Computed values

We ran DFT-r2SCAN on an O atom (neighbours Ga at 1.81 Å (which has 4 O), Zn at 1.93 Å (4 O), Ga at 1.95 Å (4 O); 2.59 Å from the defect) at interstitial H (charge -1; as H on metal; nearest metals Ga at 1.6 Å, Zn at 2.0 Å, Zn at 2.4 Å, Ga at 3.1 Å and Zn at 3.1 Å) in amorphous InGaZnO4 (cooled at 3 K/ps) (remark: such values missed their lab check; a learned potential made the glass; usually not the lowest form at this charge) and found that its ¹⁷O NMR quadrupolar coupling parameter C_Q is 3.54 MHz and its EFG asymmetry parameter η is 0.81.